r²SCAN-D4//ωB97X-D3(BJ) run on gas-phase dissociative electron attachment e⁻ + ZnMe(SiCl3) → ZnMe + SiCl3⁻ (remark: not checked against measurements) finished: thermochemical threshold energy at 0 K = 0.20 eV
CCSD(T)//ωB97X-D3(BJ) run on polar dissociation of gaseous ZnCl(OSiH3) under electron impact (negative ion: ZnCl⁻, positive ion: rearranged SiH3O⁺) (remark: not checked against measurements) finished: thermochemical threshold energy at 0 K = 8.61 eV
CCSD(T)//ωB97X-D3(BJ) run on gas-phase dissociative electron attachment e⁻ + Hf(OEt) → Hf + OEt⁻ (remark: not checked against measurements; an atom's spin-orbit lowering may be too small) finished: thermochemical threshold energy at 0 K = 3.68 eV
ωB97M-V//ωB97X-D3(BJ) run on the gas-phase ion-pair formation e⁻ + CuHCl → CuH⁺ + Cl⁻ + e⁻ (remark: not checked against measurements) finished: thermochemical threshold energy at 0 K = 8.29 eV
r²SCAN-D4//ωB97X-D3(BJ) run on the gas-phase dissociative electron attachment e⁻ + SiH3(NsBu2) → SiH2(NsBu2)⁻ + H (remark: not checked against measurements) finished: thermochemical threshold energy at 0 K = 2.52 eV
B2GP-PLYP-D3(BJ)//ωB97X-D3(BJ) run on the gas-phase ion-pair formation e⁻ + MnOBr2 → MnBr2⁺ + O⁻ + e⁻ (remark: not checked against measurements; spin-contaminated) finished: thermochemical threshold energy at 0 K = 10.57 eV
PBE0-D3(BJ)//ωB97X-D3(BJ) run on gas-phase dissociative ionization e⁻ + SiMe2Cl → SiMe2 + Cl⁺ + 2 e⁻ (remark: not checked against measurements) finished: thermochemical threshold energy at 0 K = 16.95 eV
ωB97M-V//ωB97X-D3(BJ) run on Cl⁻ formation from gaseous GeCl2 by electron-induced ion-pair dissociation, leaving GeCl⁺ (remark: not checked against measurements) finished: thermochemical threshold energy at 0 K = 7.79 eV
r²SCAN-D4//ωB97X-D3(BJ) run on gas-phase dissociative electron attachment e⁻ + VO(OMe)3 → V(OMe)3⁻ + O (remark: not checked against measurements) finished: thermochemical threshold energy at 0 K = 6.21 eV
CCSD(T)//ωB97X-D3(BJ) run on gas-phase dissociative electron attachment e⁻ + AlMe2(OiPr) → AlMe(OiPr)⁻ + CH3 (remark: not checked against measurements) finished: thermochemical threshold energy at 0 K = 2.32 eV
PBE0-D3(BJ)//ωB97X-D3(BJ) run on gas-phase DI process e⁻ + HfF4(PH3) → 2e⁻ + HfF4⁺ + PH3 (remark: not checked against measurements) finished: thermochemical threshold energy at 0 K = 14.28 eV
r²SCAN-D4//ωB97X-D3(BJ) run on gas-phase dissociative ionization e⁻ + GaMe2(OH) → GaMe2⁺ + OH + 2 e⁻ (remark: not checked against measurements) finished: thermochemical threshold energy at 0 K = 10.54 eV